hexagonal TiBaS₃ (P6₃/mmc) (r2SCAN structure) was studied in r²SCAN + spin-orbit coupling + Boltzmann transport with a constant mean free path (remark: not checked against measurements; its Fermi surface is small, so slight doping could change this greatly; it has a gap, or nearly one, in some functional, so may be no metal), where its transverse orbital magnetoresistance Δρ/ρ at Bλ = 100 T nm (averaged over three axes) equals 4.8 %, its transverse orbital magnetoresistance Δρ/ρ at Bλ = 1000 T nm (averaged over three axes) equals 160 %, its orbital magnetoresistance with field parallel to current (average of three axes, B times mean free path = 100 T nm) equals 1.6 % and its orbital magnetoresistance with field parallel to current (average of three axes, B times mean free path = 1000 T nm) equals 13 %.

Within PBEsol + Boltzmann transport with a constant mean free path, Ni₂W₃N (P4₁32) (r2SCAN structure) (remark: not checked against measurements) is found to have a transverse orbital magnetoresistance Δρ/ρ at Bλ = 100 T nm (averaged over three axes) of 2.4 %, a transverse orbital magnetoresistance Δρ/ρ at Bλ = 1000 T nm (averaged over three axes) of 64 %, an orbital magnetoresistance with field parallel to current (average of three axes, B times mean free path = 100 T nm) of 1.7 % and an orbital magnetoresistance with field parallel to current (average of three axes, B times mean free path = 1000 T nm) of 26 %.

Be₂Ta₃ (P4/mbm) (r2SCAN structure) was studied in PBEsol + Boltzmann transport with a constant mean free path (remark: not checked against measurements), where its transverse orbital magnetoresistance Δρ/ρ at Bλ = 100 T nm (averaged over three axes) equals 1.4 %, its transverse orbital magnetoresistance Δρ/ρ at Bλ = 1000 T nm (averaged over three axes) equals 34 %, its orbital magnetoresistance with field parallel to current (average of three axes, B times mean free path = 100 T nm) equals 0.43 % and its orbital magnetoresistance with field parallel to current (average of three axes, B times mean free path = 1000 T nm) equals 8.6 %.

Within HSE06 + Boltzmann transport with a constant mean free path, Ni₃Hf₂Si₄ (Cmce) (r2SCAN structure, axes a < c < b) (remark: not checked against measurements) is found to have a transverse orbital magnetoresistance Δρ/ρ at Bλ = 100 T nm (averaged over three axes) of 1.7 %, a transverse orbital magnetoresistance Δρ/ρ at Bλ = 1000 T nm (averaged over three axes) of 46 %, an orbital magnetoresistance with field parallel to current (average of three axes, B times mean free path = 100 T nm) of 0.67 % and an orbital magnetoresistance with field parallel to current (average of three axes, B times mean free path = 1000 T nm) of 13 %.

Within LAK + Boltzmann transport with a constant mean free path, CrB-type HfAl (Cmcm) (r2SCAN structure, axes a < c < b) (remark: not checked against measurements) is found to have a transverse orbital magnetoresistance Δρ/ρ at Bλ = 100 T nm (averaged over three axes) of 1.1 %, a transverse orbital magnetoresistance Δρ/ρ at Bλ = 1000 T nm (averaged over three axes) of 30 %, an orbital magnetoresistance with field parallel to current (average of three axes, B times mean free path = 100 T nm) of 0.55 % and an orbital magnetoresistance with field parallel to current (average of three axes, B times mean free path = 1000 T nm) of 12 %.

In₂PtCa (Cmcm) (r2SCAN structure, axes a < c < b) was studied in r²SCAN + Boltzmann transport with a constant mean free path (remark: not checked against measurements), where its transverse orbital magnetoresistance Δρ/ρ at Bλ = 100 T nm (averaged over three axes) equals 2.2 %, its transverse orbital magnetoresistance Δρ/ρ at Bλ = 1000 T nm (averaged over three axes) equals 49 %, its orbital magnetoresistance with field parallel to current (average of three axes, B times mean free path = 100 T nm) equals 0.96 % and its orbital magnetoresistance with field parallel to current (average of three axes, B times mean free path = 1000 T nm) equals 21 %.

TaSnS₂ (P6₃/mmc) (r2SCAN structure) was studied in r²SCAN + spin-orbit coupling + Boltzmann transport with a constant mean free path (remark: not checked against measurements), where its transverse orbital magnetoresistance Δρ/ρ at Bλ = 100 T nm (averaged over three axes) equals 1.1 %, its transverse orbital magnetoresistance Δρ/ρ at Bλ = 1000 T nm (averaged over three axes) equals 24 %, its orbital magnetoresistance with field parallel to current (average of three axes, B times mean free path = 100 T nm) equals 0.089 % and its orbital magnetoresistance with field parallel to current (average of three axes, B times mean free path = 1000 T nm) equals 1.0 %.

Nb2CS2 (R-3m) (r2SCAN structure) was studied in LAK + Boltzmann transport with a constant mean free path (remark: not checked against measurements; without dispersion, so weakly bound layers or chains may lie too far apart), where its transverse orbital magnetoresistance Δρ/ρ at Bλ = 100 T nm (averaged over three axes) equals 1.6 %, its transverse orbital magnetoresistance Δρ/ρ at Bλ = 1000 T nm (averaged over three axes) equals 54 %, its orbital magnetoresistance with field parallel to current (average of three axes, B times mean free path = 100 T nm) equals 0.76 % and its orbital magnetoresistance with field parallel to current (average of three axes, B times mean free path = 1000 T nm) equals 20 %.

AgPd₅P (P4/mmm) (r2SCAN structure) was studied in LAK + Boltzmann transport with a constant mean free path (remark: not checked against measurements), where its transverse orbital magnetoresistance Δρ/ρ at Bλ = 100 T nm (averaged over three axes) equals 1.3 %, its transverse orbital magnetoresistance Δρ/ρ at Bλ = 1000 T nm (averaged over three axes) equals 52 %, its orbital magnetoresistance with field parallel to current (average of three axes, B times mean free path = 100 T nm) equals 0.31 % and its orbital magnetoresistance with field parallel to current (average of three axes, B times mean free path = 1000 T nm) equals 7.3 %.

Within LAK + Boltzmann transport with a constant mean free path, Hf2SnC MAX phase (P63/mmc) (r2SCAN structure) (remark: not checked against measurements) is found to have a transverse orbital magnetoresistance Δρ/ρ at Bλ = 100 T nm (averaged over three axes) of 0.75 %, a transverse orbital magnetoresistance Δρ/ρ at Bλ = 1000 T nm (averaged over three axes) of 24 %, an orbital magnetoresistance with field parallel to current (average of three axes, B times mean free path = 100 T nm) of 0.25 % and an orbital magnetoresistance with field parallel to current (average of three axes, B times mean free path = 1000 T nm) of 6.2 %.

Rh₆Ti₂B (Fm3̄m) (r2SCAN structure) was studied in PBEsol + Boltzmann transport with a constant mean free path (remark: not checked against measurements), where its transverse orbital magnetoresistance Δρ/ρ at Bλ = 100 T nm (averaged over three axes) equals 0.80 %, its transverse orbital magnetoresistance Δρ/ρ at Bλ = 1000 T nm (averaged over three axes) equals 34 %, its orbital magnetoresistance with field parallel to current (average of three axes, B times mean free path = 100 T nm) equals 0.24 % and its orbital magnetoresistance with field parallel to current (average of three axes, B times mean free path = 1000 T nm) equals 5.7 %.

Within LAK + Boltzmann transport with a constant mean free path, OsLu₃ (Pnma) (r2SCAN structure, axes c < a < b) (remark: not checked against measurements) is found to have a transverse orbital magnetoresistance Δρ/ρ at Bλ = 100 T nm (averaged over three axes) of 3.9 %, a transverse orbital magnetoresistance Δρ/ρ at Bλ = 1000 T nm (averaged over three axes) of 91 %, an orbital magnetoresistance with field parallel to current (average of three axes, B times mean free path = 100 T nm) of 2.1 % and an orbital magnetoresistance with field parallel to current (average of three axes, B times mean free path = 1000 T nm) of 42 %.